DFT results

Crystal; Space group; System; Functional; Remark; Result
freestanding Hf0.5Zr0.5O2 membrane with (-101) faces and 8 cation layers, derived from the monoclinic P21/c polymorph; -; Hf and Zr on alternating planes, each surface covered with 3 NH3 per 35 Å² cell; one-shot HSE06 on r²SCAN+rVV10 orbitals and geometries; "not checked against measurements; some molecules are loosely bound and turn easily; sensitive to the arrangement of H; the k-mesh can miss a band edge"; "IP (average of both sides) 5.46 eV; EA (average of both surfaces) 0.70 eV; calculated E_g (counting any surface states) 4.76 eV"
gaseous Al(tBu)2; -; name: bis(tert-butyl)aluminium; r²SCAN-D4//ωB97X-D3(BJ); -; first adiabatic ionization energy 5.95 eV
CH4 adsorbed on amorphous HfO2 with 6.7 OH per nm²; -; coverage 0.84 per nm², intact; r²SCAN+rVV10; one small patch, and a learned potential made the glass; "energy cost of deforming the surface to its adsorbed geometry 0.00 eV; deformation energy of the adsorbate 0.00 eV; interaction energy of the strained adsorbate and surface in the distortion/interaction analysis -0.29 eV; dispersion component of the adsorption energy from the nonlocal correlation functional -0.17 eV; ZPE change on adsorption 0.03 eV; harmonic wavenumber of the highest-frequency adsorbate mode 3135 1/cm"
B-tantalum pentoxide; -; Pt_{i}; r²SCAN with HSE06 band edges; "a lower state may be missing; such peaks were too low in GaN"; emission peak energy for radiative hole capture in charge state +2 1.13 eV
orthorhombic Hf3AlN; #63; r2SCAN cell and atomic positions, with b > c > a; LAK + Boltzmann transport with a constant mean free path; "the same calculation in r2SCAN missed its lab check; so anisotropic that a polycrystal's value can lie far from the mean"; "weak-field ordinary Hall coefficient at 295 K with the magnetic field along the a axis 15.6 ×10⁻¹⁰ m³/C; normal Hall coefficient at 295 K (low field along b, negative for n-type conduction) 0.817 ×10⁻¹⁰ m³/C; ordinary Hall resistivity per unit field ρ_H/B at 295 K for weak B along c (negative for electron-like conduction) -1.44 ×10⁻¹⁰ m³/C; orientation-averaged normal Hall coefficient at 295 K (low field, negative for n-type conduction) 4.99 ×10⁻¹⁰ m³/C"
cubic rhodium (Rh); #225; Ru impurity; r2SCAN meta-GGA; this method missed its lab check on differences between solutes; equilibrium activation enthalpy of vacancy-assisted diffusion, with its most stable site as the zero of energy 3.93 eV
cubic silver (Ag); #225; Fe_Ag at the (111) intrinsic stacking fault; PBEsol on r²SCAN geometries; not checked against measurements; "ΔE_seg (site adjacent to the fault plane, nearest position, negative = segregation favored) 0.048 eV; ΔE_seg (most favorable site near the fault, negative = segregation favored) 0.008 eV"
H_i near the a-SiO2/a-InGaZnO4 interface; -; 4.0 Å from interface 2 in a-InGaZnO4, bonded to 1 O for q = +1 and to 1 Ga for q = -1; TASK; "one site in one model; one charge is only metastable; its depth differs with its charge; the same calculation in HSE06 missed its lab check"; E_t − E_v (+1/0), a-InGaZnO4 5.15 eV
gaseous RuCl4; -; name: ruthenium tetrachloride; ωB97M-V without VV10//ωB97X-D3(BJ); a ground state's spin is unsure; permanent dipole moment 0.00 D
reaction SiN(C(CH3)(NCH(CH3)2))(CH(CH3)2)* → iPr-amd* + Si* on Ni-terminated δ-Ni2Si(100) (axes b < a < c); -; iPr-amd: N,N'-diisopropylacetamidinate; optB88-vdW//rev-vdW-DF2; "the same calculation in rev-vdW-DF2 missed its lab check; the surface itself rearranges"; activation barrier relative to the adsorbed reactant 0.97 eV
aqueous [Ga(OH)3-OSi(OH)3]⁻; -; prior to attack on the bond marked by the dash; ωB97M-V/SMD//B3LYP-D4; continuum solvation is poor at so high a charge; "Wiberg bond index (WBI) for the Ga-O bond to the departing group 0.57; partial charge on the central Ga from IAO population analysis 1.35 e; intrinsic atomic orbital (IAO) charge of the departing oxygen -1.04 e; HOMO eigenvalue -10.573 eV; E_LUMO (possibly a diffuse state) 0.499 eV"
gallium arsenide (GaAs); -; Na_{i}, q = +1, n_def = 1 × 10²⁰ cm⁻³, no scattering by free carriers; PBEsol (partly with r²SCAN force constants) + T-matrix and Boltzmann transport; "the same calculation in r2SCAN missed its lab check on dopants that give free carriers; the defect's scattering is probably a little low"; κ_lat at 300 K with defect-induced IFC changes alone (defect mass set to zero) 28.0 W m⁻¹ K⁻¹